1. pair of bare Ru(0001) and, as its reference, amorphous HfO₂ with 6.7 OH/nm², initial uptake of tetrakis(dimethylamido)hafnium after the inhibitor hexamethyldisilazane (100 Pa; a layer with a one-molecule gap in each cell wherever it stays), P_prec = 10 Pa: transition-state theory on optB88-vdW//r2SCAN+rVV10 (no better than guessing on published processes) (remark: r2SCAN+rVV10 missed its lab check on sticking probabilities; first steps on ideal surfaces, not a film's selectivity; one patch of a glass that a learned potential made; this approach missed its lab check on selectivity) log10 of the uptake rate on Ru(0001) over that on HfO2 (150 °C) 0.0, log10 of the uptake rate on Ru(0001) over that on HfO2 (250 °C) 0.1